DFT results

compound	space group	case	method	result
S1 Sc6 Se7 Y1	No. 1	dopants close together	r2SCAN meta-GGA	electronic density of states near the Fermi level (within about 0.4 eV) 0.436 states/eV per atom; E_int of the pair (< 0 for attraction) 0.264 eV
Cu1 Ge1 Si1 Ti1(100)	No. 129	film thickness 3.6 Å	r2SCAN meta-GGA	mean nearest-neighbour distance 2.417 Å; vertical distance between the film's topmost and bottommost nuclei 2.440 Å; shortest interatomic contact 2.314 Å